Crystal	Symmetry	System	Method	Remark	Result
NaMn7O7F	P3m1	+1.6% uniaxial strain along [0001], other dimensions held	PBEsol	not the ground state	largest local magnetic moment (spin contribution) 4.460 μ_B
Nb6AlP	No. 200	-	PBEsol	-	density of electronic states g(E) within roughly 0.2 eV on either side of the Fermi level 1.097 states/eV per atom
ReSSe	No. 156	-	r2SCAN+rVV10	-	density of electronic states g(E) within roughly 0.4 eV on either side of the Fermi level 0.810 states/eV per atom
Sc3InN4	P4/mmm	-	SevenNet-0 (machine-learned potential)	-	G_VRH 104.8 GPa; Young's modulus (Voigt–Reuss–Hill average) 266.8 GPa; second-order elastic constant C11 348.4 GPa; second-order elastic constant C12 109.2 GPa; second-order elastic constant C13 130.2 GPa; second-order elastic constant C33 326.5 GPa
WC-type HfS	-	-	LAK	-	volume per atom 17.5 Å³ per atom
ZrAl3-type Pd3In	No. 139	started as I4/mmm (form 1)	PBEsol	-	unit-cell parameter a 4.053 angstrom; cell length c 15.23 angstrom; crystal density 11.53 g/cm³; average distance from each atom to its closest neighbor 2.775 angstrom; minimum distance from Pd to any other atom 2.770 angstrom
Mn2FeTa2O8	No. 15	-	PBE+U	-	largest local magnetic moment (spin contribution) 4.580 μ_B
Li2NbBiO6	R3	-	LDA	-	computed min. direct gap 1.556 eV
ordered CsAg2Cl2I0.5Br0.5	No. 6	-	HSE06@PBE	-	computed band gap 3.38 eV
Mg3CuZn2O6	No. 8	-	MACE-MPA-0 (machine-learned potential)	-	G_VRH 36.70 GPa; Young's modulus (Voigt–Reuss–Hill average) 99.97 GPa; ν (Hill average) 0.362; longitudinal sound velocity vl (polycrystalline) 6.431 km s⁻¹; vt (polycrystal) 2.992 km s⁻¹; Debye characteristic temperature from elastic data 435.1 K
ordered Cd0.5Hg0.5S0.5Se0.5	No. 156	-	PBEsol	-	unit-cell parameter a 4.238 angstrom; cell length c 6.912 angstrom; crystal density 6.551 g/cm³; average distance from each atom to its closest neighbor 2.563 angstrom; shortest center-to-vertex distance in the Cd coordination polyhedron 2.533 angstrom; first-shell Cd bond distance (max.) 2.618 angstrom
Nb2CO	No. 166	-	PBEsol	-	volume per atom 11.2 Å³ per atom
GaAlNSb	No. 156	-	r2SCAN+SOC	-	density of electronic states g(E) within roughly 0.2 eV on either side of the Fermi level 0.232 states/eV per atom
CsI	Fm-3m	-1.5% biaxial strain in the (001) plane	PBEsol	-	directionally averaged hole effective mass (harmonic mean) 1.078 m0; strain energy per atom 2.397 meV per atom; average in-plane stress (tensile positive) -0.460 GPa
3R-MoSSe	-	-	PBE	-	computed min. direct gap 1.660 eV
TlCuO	No. 63	-	PBE	doubtful: it relaxed to a cell whose proportions differ from the given one's by over 8%	min. optical phonon freq. at Γ (imag. as negative) -113.1 1/cm
LiAg2Al	Pm-3m	-	LDA	doubtful	density of electronic states g(E) within roughly 0.4 eV on either side of the Fermi level 0.297 states/eV per atom
NaBiS2	No. 166	-1% biaxial strain in the (0001) plane	PBE	-	strain energy per atom 1.569 meV per atom; average in-plane stress (tensile positive) -0.955 GPa
SnPO3	No. 12	-	optB88-vdW	-	average electron effective mass 0.53 m0
Sc6Se2Te7	No. 12	-	r2SCAN+rVV10	doubtful	average electron effective mass 0.53 m0
ordered Hf0.75Ti0.25O2	No. 10	at 3 GPa	WC	-	average electron effective mass 1.52 m0
Mg2Cd4S3Se3	No. 156	at 6 GPa	WC	-	average electron effective mass 0.14 m0
ordered Al0.5Ga0.5	No. 123	at 8 GPa	PBE	doubtful	density of electronic states g(E) within roughly 0.2 eV on either side of the Fermi level 0.349 states/eV per atom
rock-salt MgS	Fm-3m	+1% biaxial strain in the (001) plane	PBE	-	computed min. direct gap 3.632 eV